Crystal, Space group, System, Theory, Remark, Surface energy [J m-2]
AcCuF₆ (112̄0), "R3̄m, rhombohedral", 7.1 Å thick film, vdW-DF2, doubtful: it includes the strain energy of another functional's geometry, 0.42